Calculated properties

crystal & space group & system & functional & remark & result \\
\hline
aqueous-phase scission of the hafnium–oxygen bond in HfF$_3$-OHf(OH)$_3$ (a molecular model for HfO$_2$) by the OH⁻ ion & - & 1 M etchant, +3 explicit H2O, hydrolytic cleavage & LC-ωPBE-D3(BJ)/SMD//B3LYP-D4 & this method missed its lab check; the change with temperature is unreliable; the metal has fewer neighbors than in many solids, so may react far more easily than its film; the metal may hold too few waters; ωB97M-V's barriers on metals are below measured ones; forms with a further bridge, which can be much lower, were left out & log10 of the Eyring rate per bond in s⁻¹ (80 °C, 1 mol/L of etchant) 2.6 \\
Nb substituting for Pt in free-standing monolayer 1T-PtS$_2$ & - & - & DFT-HSE06 & such sites, shapes and spins missed their lab check & net spin moment (charge -1) 2 μB; distance from the Nb atom to its nearest neighbour, S (charge -1) 2.33 Å; Bader charge of the Nb atom (charge -1) 1.88 e \\
diamond(111):H at one monolayer, one H bonded to each outermost C atom & - & etch step (*C)3CH + NF2(g) → (*C)3C• + NHF2(g) (NF2• taking H), simulation cell of 0.88 nm² & r²SCAN+rVV10 & not checked against measurements & reaction energy (from the separated reactants to the separated products) 1.14 eV; reaction energy (from the separated reactants to the adsorbed products, before desorption) 0.67 eV; desorption energy of the gaseous product 0.47 eV \\
surface reaction H$_2$O* → OH* + H* over Mo(110) in the presence of 2.3 adsorbed acac groups per nm² & - & 1.75 nm² cell, acac: acetylacetonate & harmonic transition-state theory on rev-vdW-DF2 & this method missed its lab check on clean surfaces' barriers; the layer rearranges into a lower form than its reference; the layer has a lower arrangement that the search missed; the barrier may be too high, as the path starts above the reactants' lowest state & log10 of the backward rate constant in s⁻¹ (300 °C, per site at unit coverages) -1.6 \\
Ba-doped Sr$_5$Ti$_4$O$_{13}$ (Ruddlesden-Popper phase, 1 Sr replaced per 2 formula units) & - & fully relaxed, space group P1 & DFT-PBEsol & not checked against measurements & lowest zone-center optical phonon (44-atom cell, no LO-TO splitting) 36 cm-1; highest zone-center optical phonon (44-atom cell, no LO-TO splitting) 814 cm-1 \\
CH$_3$CH(CH$_3$)NCCH$_2$ on η2-CuAl(001) with mixed Al/Cu termination (cell axes ordered b < c < a) & - & - & RPBE//rev-vdW-DF2 & the same calculation in rev-vdW-DF2 missed its lab check & adsorption energy (negative if bound) -1.51 eV; formation energy (against CH4(g), NH3(g) and H2(g)) 5.27 eV \\
HfO2/SiO2 on Si0.75Ge0.25(001) strained to Si & - & Si atom (bonded to 1 O at 1.69 Å, 1 S at 2.04 Å, 1 Si at 2.31 Å and 1 Ge at 2.32 Å; bonded to the added S; 0.7 Å into the Si0.75Ge0.25 from the Si0.75Ge0.25/SiO2 interface at the channel's upper face) at a Si dangling bond (backed by one Ge, one O and one Si) with added S (charge -1; 0.2 Å into the Si0.75Ge0.25 from the Si0.75Ge0.25/SiO2 interface at the channel's upper face) in a stack & DFT-HSE06 & one small model of the interface; the alloy is an ordered stand-in & intrinsic-atomic-orbital (IAO) charge of Si (ground state) 0.75 e \\
amorphous SiO2 with 4.1 OH per nm² & - & band of the bend of OH bonded to Hf and Si (mixed with the Si-O stretch of O bonded to Hf and Si; one mode per cell) at the reacting site after the step O-H* + O-Hf(OH)3* → (O)2Hf(OH)2* + H2O (earlier: HfCl4 binds at O-H and loses Cl as HCl, then H2O replaces the grafted group's Cl with OH, releasing HCl (three times)), 1.5 nm² cell & rev-vdW-DF2 & such values missed their lab check in r2SCAN+rVV10; one small patch, and a learned potential made the glass; the product may have lower forms & harmonic wavenumber 998 cm-1 \\
clean AlN(0001)-2×2 with Al adatoms & - & neutral Sc atom on Al's site, 1.00 nm² cell & HSE06-D3(BJ)//r²SCAN+rVV10 & r2SCAN+rVV10 missed its lab check & segregation energy from the fifth atomic layer to the top atomic layer (a site that bears an adatom) (negative if favourable) -0.35 eV; segregation energy from the fifth atomic layer to the top atomic layer (a threefold site) (negative if favourable) -1.67 eV; segregation energy from the fifth atomic layer to the third atomic layer (negative if favourable) 0.01 eV \\
SiH$_3$F on Si-terminated ZrSi$_2$(021) (cell axes c < a < b) & - & - & r²SCAN+rVV10//rev-vdW-DF2 & the same calculation in rev-vdW-DF2 missed its lab check on binding energies & harmonic free energy of adsorption at 10 Pa (200 °C) 0.64 eV; harmonic free energy of adsorption at 10 Pa (300 °C) 0.86 eV; harmonic free energy of adsorption at 10 Pa (400 °C) 1.08 eV \\
diamond cubic Si & Fd-3m & silicon interstitial complexed with a substitutional bismuth impurity, charge 0, spin 1/2, about Cs symmetry, nucleus: Si with 3 Si at 2.29 to 2.34 Å and 1 Bi at 2.53 Å, part of the defect, 2.53 Å from the atom with the most spin & DFT-HSE06 & the isotropic part lacks core polarization & isotropic ²⁹Si hyperfine coupling a 7.81 MHz; axial ²⁹Si hyperfine coupling b (A∥ = a + 2b) -1.29 MHz \\
Si$_{0.5}$Ge$_{0.5}$(100)-p(2×2) (clean, buckled dimers) & - & one impact of a neutral 15 eV Ar atom, incident along the normal, aimed at a point 0.1 Å from the highest atom, which is Ge, on a line that passes 0.09 Å from Ge at the top and 1.84 Å from Ge 1.7 Å below the top, slab at 0 K & PBEsol on r²SCAN geometries & not checked against measurements; the slab is thin for this impact; not converged with the k-mesh; one trajectory, not a mean & lasting energy change (of the relaxed slab and whatever left it, at rest, over the untouched slab and the free projectile) 2.94 eV \\
PtSSe (Se/Pt/S, bottom to top) atop monolayer HfS$_2$, AbC CaB stacking & - & stacking written from the bottom layer up, anion sites capitalized, lattice mismatch fully accommodated by strain & rev-vdW-DF2 & not checked against measurements; sensitive to the choice of valence shells & energy relative to AbC AbC stacking 79.76 meV per unit cell; interlayer spacing between the facing atomic planes 3.614 Å \\
transition state for N penetration into the Sc-terminated ScSi(010) surface & - & axes c < a < b, the most weakly bound atom of an adsorbed layer of 10.3 N atoms/nm² (6 per cell), with the others left on the surface, between its most stable site on the surface and that up to 2.15 Å deep & rev-vdW-DF2 & - & vibrational frequency of N in the fixed host (lower of two modes across the path) 442 cm⁻¹; vibrational frequency of N in the fixed host (higher of two modes across the path) 633 cm⁻¹ \\
bare W(110) & - & reacted COS (split into CO (on W) and S (on W)), coverage 0.88 per nm² & r²SCAN on r²SCAN+rVV10 geometries & other products may be lower & work function with the adsorbate 4.95 eV \\
O vacancy decorated with 2 H atoms in the interfacial region of Si$_4$O$_5$N$_2$ on Si(001) & - & in the amorphous Si$_4$O$_5$N$_2$, 4.7 Å away from interface 1 & DFT-HSE06 & one site in one model; the defect moves or rebonds away from this site; its rebonding leaves an atom further out short of a bond; its depth differs with its charge; not checked against measurements & binding energy (positive if bound) relative to 2 free H atoms (Fermi level at the VBM of Si) 6.78 eV \\
an adlayer of cod on Ir(100) & - & 1.19 nm² cell, cod: 1,5-cyclooctadiene & rev-vdW-DF2 & a forced packing, past saturation & work function (4.2 per nm²) 4.09 eV; mean Bader charge per adsorbate (4.2 per nm²) -0.17 e \\
wurtzite GaN & P6$_3$mc & phosphorus atom occupying a nitrogen lattice site complexed with a beryllium atom occupying a gallium lattice site, charge 0, spin 1/2, about Cs symmetry, nucleus: Ga with 3 N at 1.92 to 1.93 Å and 1 P at 2.25 Å, 2.25 Å from the atom with the most spin & DFT-HSE06 & the isotropic part lacks core polarization & isotropic ⁶⁹Ga hyperfine coupling a -41.7 MHz; axial ⁶⁹Ga hyperfine coupling b (A∥ = a + 2b) 4.24 MHz \\
B3 AlAs & - & aluminum-site vacancy, total magnetic moment 2 μB for q = -1 and 1 μB for q = -2 & DFT-HSE06 & the spin is unsure; such energies were too low in their lab check & vertical emission energy if radiative (electron capture at charge -1) 0.75 eV; vertical photoionization energy (electron release from charge -2) 1.31 eV; vertical emission energy if radiative (hole capture at charge -2) 0.77 eV; vertical photoionization energy (hole release from charge -1) 1.34 eV \\
the reaction SiH2Cl2* → SiHCl2* + H* on Si-terminated NbSi2(10-12) precovered with 3.9 N(CH3)2 per nm² & - & 1.53 nm² cell & optB88-vdW//rev-vdW-DF2 & the same calculation in rev-vdW-DF2 missed its lab check on clean surfaces' barriers; the surface itself rearranges; the layer rearranges into a higher form than its reference, and a lower one may exist; getting through the layer probably has a higher barrier & reverse activation barrier from the separately adsorbed products 0.36 eV; energy of the transition state relative to the gas-phase reactant -0.16 eV \\
a single W adatom on Cu(110) under 1.5% of biaxial compression & - & - & DFT-PBEsol & the same calculation in r2SCAN+rVV10 missed its lab check on metal adatoms; the adatom is metastable, as it's lower once it enters or rearranges the surface; the adatom is partly embedded, or the surface buckles under it & adsorption energy from the free atom (negative if bound) -4.997 eV \\
pristine (0001) surface of hexagonal La$_2$O$_3$ & - & ordered monolayer of the thiol C18H38S (R-SH → RS* + H*, R = octadecyl, H* on a surface anion) & rev-vdW-DF2 & not checked against measurements; a small difference, which magnifies errors; at one density or more, includes a rearrangement of the surface & reaction energy per added molecule (on going from 2.99 to 3.74 per nm², negative if favourable) -3.7 eV; reaction energy per added molecule (on going from 3.74 to 4.99 per nm², negative if favourable) 0.4 eV \\
(111)-oriented bixbyite In$_2$O$_3$ with a bare surface & - & surface In atom (bonded to 5 O, and to N of the adsorbate; 1.0 Å below the adsorbate-free surface's top heavy atom; one of 2 alike) beside intact adsorbed SiMe2(NMe2)2, surface concentration Γ = 0.56 nm⁻² & PBEsol ΔSCF on r²SCAN+rVV10 geometries & its lab check passed, but had no case like this; its calibration, in a metal, may not carry over & core-level In 3d5/2 binding energy (from the vacuum level of the adsorbate-free surface, calibrated to one measured line) 449.39 eV \\
an intermediate of the gas-phase protolysis PtHF5 + H2 → PtH2F4 + HF & - & triplet, whose only reacting bonds are the old Pt-F and the new H-F & ωB97X-D3(BJ) & - & total Hirshfeld charge on the first reactant's atoms -0.25 e; net spin population on the first reactant's atoms 1.00 \\